- ZrVCSi (P-3m1, no. 164), fixed TiVCSi cell: GGA-PBEsol average DOS within approximately ±0.2 eV of the Fermi level 0.384 states/eV per atom
- IrGaGe (F-43m, no. 216): SevenNet-l3i5 (machine-learned potential) volume 17.5 Å^3/atom
- NbVRh2Pt2Zn2 (C222, no. 21): r²SCAN average DOS within approximately ±0.4 eV of the Fermi level 0.460 states/eV per atom, spin polarization near the Fermi level 25.18 %, highest Γ-point phonon frequency of the simulation cell 260.2 cm-1, largest single-site spin moment (m_max) 1.128 μB, enthalpy of mixing ΔH_mix from the I-4m2 end members NbRhPtZn and VRhPtZn -0.944 meV/atom
- ZnSc2InN (P4/mmm, no. 123): rev-vdW-DF2 volume 16.7 Å^3/atom
- KCsO (P4/nmm, no. 129): HSE formation energy from the elements -0.76 eV atom⁻¹
- CdHg4SeTe4 (R3m, no. 160), biaxial ε_∥ = +1.5%, (11-20) plane: LDA total energy per atom referenced to zero strain 3.339 meV/atom, mean biaxial stress (tension positive) 1.110 GPa
- Ba2ZrMnO6 (Fm-3m, no. 225): AM05+U+SOC (remark: not the ground state; doubtful) directional harmonic mean hole mass ⟨1/m_h*⟩⁻¹ 1.206 m_e
- Cs2KWF6 (Fm-3m): PET-MAD-S 1.6 (machine-learned potential) (remark: without LO-TO splitting) ω_max(Γ) 529 cm-1
- MnGeF6 (P-1, no. 2): PET-OMat-S (machine-learned potential) Debye temperature from elastic wave velocities 343.5 K
- TaNiCo3Cu (R3m, no. 160): r²SCAN+rVV10 total magnetic moment per atom 0.72 μB per atom
- Ni2Si3 (P63/mmc): PBEsol+DMFT largest long-lived d-shell local moment in the paramagnetic state 0.018 μB, maximum equal-time d-shell moment 0.969 μB, quasi-particle mass in units of the bare band mass 1.074
- In4SSe (C2/m, no. 12), biaxial ε_∥ = +1%, (001) plane: HSE volume 27.1 Å^3/atom
- WC-type NbN (P-6m2): r²SCAN cell length a 2.953 Å, lattice parameter c 2.876 Å, mass density 8.174 g/cm3, mean distance to the closest neighbouring atom 2.230 Å, shortest bond length from N to its first coordination sphere 2.230 Å, longest N bond length in the first coordination shell 2.230 Å; vs experimental value: a = 2.95 Å (WC type, Nb-rich limit of homogeneity range); NbN (B1 (NaCl), Fm-3m): density 8.43 g/cm³
- ZnTlAlSe3Te (P1): LDA (VWN) theoretical band gap 0.56 eV
- MgTaN2 (P4/mmm): PET-OMat-S (machine-learned potential) formation energy from the elements -1.12 eV atom⁻¹
- CdZnS2 (R3m, no. 160), -1.6% strain applied along the [0001] axis: GGA-PBEsol total energy per atom referenced to zero strain 1.772 meV/atom, stress along the uniaxial loading direction (positive for tension) -1.486 GPa
- Na2CaZnF6 (Fm-3m, no. 225): r²SCAN volume 14.6 Å^3/atom
- TaAu5 (Amm2, no. 38): GGA-PBEsol volume 16.9 Å^3/atom
- Pt4GaGe (P4/mmm): WC average DOS within approximately ±0.2 eV of the Fermi level 0.169 states/eV per atom
- PtNiGeSi (Pmm2, no. 25), pressurized to 5 GPa: r²SCAN cell length a 3.328 Å, lattice constant b 3.354 Å, lattice parameter c 4.832 Å, mass density 10.92 g/cm3, mean distance to the closest neighbouring atom 2.336 Å, shortest bond length from Pt to its first coordination sphere 2.350 Å
- CdInGaSe2Te2 (C2, no. 5): GGA-PBEsol volume 30.2 Å^3/atom
- Sn5GeS2Se2Te2 (Cm, no. 8): r²SCAN theoretical band gap 0.30 eV
- Ba2Ga3Al (Cm, no. 8): GGA-PBEsol volume 26.4 Å^3/atom
- Al2BNP2 (Cm): GGA-PBEsol mean radius of the first coordination shell around the aluminum site 1.953 Å